{"formula": "an isolated pair of neutral Be and Co atoms", "case": "lowest electronic state found, spin-unrestricted", "xc": "scalar-relativistic MP2", "remark": "less sure, as one determinant describes the pair poorly; unlike r2SCAN's", "number of unpaired electrons (n_α − n_β) at r = 1.4 Å": 3}
{"formula": "La3Pt4Zn4", "sg": "Immm", "case": "r2SCAN-optimized geometry with lattice parameters a < b < c", "xc": "DFT-HSE06", "ballistic-limit conductance per cross-sectional area, current crossing the (111) plane [×10¹⁵ S/m²]": 0.468}
{"formula": "a-In–Ga–Zn–O with cation ratio In:Ga:Zn = 1:1:2", "case": "O atom (bonded to 1 In, 1 Ga and 2 Zn at 1.86 to 2.13 Å), sample 4, generated by quenching, no defect introduced", "xc": "LAK on r2SCAN geometries", "remark": "such values missed their lab check; a learned potential made the glass", "¹⁷O quadrupole coupling C_Q (eQV_zz/h) [MHz]": 3.49}
{"formula": "gas-phase oxidative addition MoCp2 + HI → MoHCp2I", "xc": "ωB97X-D3(BJ)", "net atomic charge of Mo in the product from Hirshfeld population analysis [e]": 0.39}
{"formula": "wurtzite AlN co-doped with Zn (8.33% of cation sites) and Ti (8.33% of cation sites)", "case": "(0001)-oriented film at -2% biaxial strain, single Al40Zn4Ti4N48 special quasirandom structure, monodomain", "xc": "DFT (LDA)", "remark": "not checked against measurements", "piezoelectric coefficient e33 [C/m²]": 1.43, "piezoelectric coefficient e31 [C/m²]": -0.77, "piezoelectric coefficient e15 [C/m²]": -0.45, "e31,eff of a substrate-clamped thin film [C/m²]": -1.25}
{"formula": "the reaction Al(CH3)Cl* → AlCl* + CH3* on Al-terminated θ-CuAl2(001)", "xc": "harmonic transition-state theory on optB88-vdW//rev-vdW-DF2", "remark": "the same calculation in rev-vdW-DF2 missed its lab check on barriers", "log10 of the forward rate coefficient in s⁻¹ at 200 °C": 6.4, "log10 of the forward rate coefficient in s⁻¹ at 300 °C": 7.5, "log10 of the forward rate coefficient in s⁻¹ at 400 °C": 8.3, "log10 k_b (s⁻¹ per site, unit coverages) at 300 °C": 10.6}
{"formula": "r-TiO2 (rutile phase)", "case": "(100) film at -2% biaxial strain, space group Pnnm, the ideal rutile cell's axes", "xc": "PBEsol on r2SCAN+rVV10 geometries", "remark": "this method missed its lab check", "electronic dielectric constant along a": 7.42, "high-frequency relative permittivity ε_∞ in the b direction": 7.11, "electronic (ion-clamped) permittivity along c": 8.79}
{"formula": "amorphous MgAl2O4", "case": "reaction Al-O + H2O → Al-OH + H-O of one molecule with one Al-O bond, at one 1.78 Å bond picked as typical, with the attacked Al bonded to 4 O, and the leaving O to 3 Al at angles of 112° and 117° to the bond, in the product", "xc": "r2SCAN+rVV10", "remark": "a learned potential made the glass; other bonds change too; the attacked bond doesn't fully break", "distance between the attacked Al and the leaving O [Å]": 2.09, "Al(attacked)–O(molecule) distance [Å]": 1.79, "distance between the O of the molecule and the transferred H [Å]": 2.96, "internuclear distance r from the migrating H to the leaving-group O [Å]": 0.98}
{"formula": "gaseous GeCl2(OMe)", "case": "name: dichloro(methoxo)germanium", "xc": "binary-encounter-Bethe (BEB) theory on Hartree-Fock orbitals with an ωB97M-V threshold", "remark": "not checked against measurements", "total ionization cross section at an incident electron energy of 70 eV [Å²]": 12.9, "total ionization cross section at an incident electron energy of 100 eV [Å²]": 12.6, "total ionization cross section at an incident electron energy of 200 eV [Å²]": 9.96, "total ionization cross section at an incident electron energy of 500 eV [Å²]": 5.82, "total ionization cross section at an incident electron energy of 1000 eV [Å²]": 3.52}
{"formula": "breakdown of CH2C(C)O already adsorbed on platinum (111) into CH2CO* and adsorbed C", "xc": "r2SCAN+rVV10//rev-vdW-DF2", "remark": "not checked against measurements", "reaction energy relative to isolated adsorbed species, without coadsorbate interactions [eV]": -0.52}
{"formula": "non-crystalline In-Ga oxide of metal composition In:Ga = 1:1", "case": "Ga atom (bonded to 5 O; to 4 O without the defect; 3.49 Å from the defect) at interstitial H (charge -1; as H on metal; nearest metals In at 1.7 Å, In at 2.0 Å, Ga at 3.2 Å, Ga at 3.5 Å and In at 3.5 Å)", "xc": "HSE06 on r2SCAN geometries", "remark": "such values missed their lab check; a learned potential made the glass; usually not the lowest form at this charge; includes a lasting rearrangement of the glass", "⁷¹Ga C_Q [MHz]": -9.5}
{"formula": "interstitial H in amorphous In-Ga oxide (In:Ga = 1:5)", "case": "Fermi level at the conduction band minimum, against ½H2", "xc": "DD-PBE0", "remark": "a learned potential made the glass; not checked against measurements", "sample-to-sample standard deviation of the lowest-energy-site formation energy, charge state +1 [eV]": 0.20, "standard deviation across samples of the formation energy at the most stable site in charge state -1 (hydride only for charge -1) [eV]": 0.22}
{"formula": "a-In–Ga–Zn–O with cation ratio In:Ga:Zn = 2:1:1", "case": "Ga atom (bonded to 4 O at 1.81 to 1.89 Å), sample 6, generated by quenching, no defect introduced", "xc": "HSE06 on r2SCAN geometries", "remark": "such values missed their lab check; a learned potential made the glass", "⁷¹Ga C_Q [MHz]": 21.4}
{"formula": "gas-phase dissociative ionization e⁻ + GeMe2Cl → GeMe2 + Cl⁺ + 2 e⁻", "xc": "B2GP-PLYP-D3(BJ)//ωB97X-D3(BJ)", "remark": "not checked against measurements; a structure keeps a stray imaginary mode", "0 K thermochemical threshold energy [eV]": 16.03}
{"formula": "isolated neutral Tc–Bi atom pair", "case": "ΔE = E_pair − ΣE_atom, lowest electronic state identified", "xc": "scalar-relativistic MP2", "remark": "not checked against measurements; lacks spin-orbit coupling, which matters here; less sure, as one determinant describes the pair poorly", "two-body interaction energy at 1.6 Å separation [eV]": 24.98}
{"formula": "isolated slab with 8 metal-atom layers built from bulk ferroelectric Pca21 ZrO2 in the (110) orientation", "case": "polar axis [001], no adsorbates", "xc": "r2SCAN+rVV10", "remark": "not checked against measurements; the k-mesh can miss a band edge", "VBM depth below the mean vacuum level of the two faces [eV]": 5.83, "E_ea averaged over the two sides [eV]": 1.85, "calculated electronic band gap (counting any surface states) [eV]": 3.98}